{"compound": "Zr2Ir5Al", "space_group": "Pbam", "method": "r2SCAN meta-GGA", "total DOS at the Fermi energy calculated with SOC [per eV per atom]": 0.51, "cohesive energy with SOC [eV per atom]": 6.75}
{"compound": "Ca1 Ge1 Pt1 Si2", "space_group": "I4mm, tetragonal", "method": "r2SCAN meta-GGA", "total DOS at the Fermi energy calculated with SOC [per eV per atom]": 0.25}
{"compound": "NaTl2CuF8 (sodium thallium copper fluoride)", "space_group": "P-1, triclinic", "method": "r2SCAN meta-GGA", "total DOS at the Fermi energy calculated with SOC [per eV per atom]": 0.18}
{"compound": "intermetallic GdCdSn2", "space_group": "P4/mmm, tetragonal", "method": "r2SCAN meta-GGA", "total DOS at the Fermi energy calculated with SOC [per eV per atom]": 0.37}
{"compound": "Cs2TlI4 (cesium thallium iodide)", "space_group": "I4/mmm, tetragonal", "method": "r2SCAN+rVV10", "total DOS at the Fermi energy calculated with SOC [per eV per atom]": 0.14}
{"compound": "intermetallic Hf4NbGa3", "space_group": "I4/mcm, tetragonal", "method": "r2SCAN meta-GGA", "total DOS at the Fermi energy calculated with SOC [per eV per atom]": 0.70}
{"compound": "intermetallic MgCuSn", "space_group": "P6_3mc, hexagonal", "method": "r2SCAN meta-GGA", "total DOS at the Fermi energy calculated with SOC [per eV per atom]": 0.46}
{"compound": "CsPb2NiCl8", "space_group": "P-1", "method": "r2SCAN+U+rVV10", "total DOS at the Fermi energy calculated with SOC [per eV per atom]": 0.41}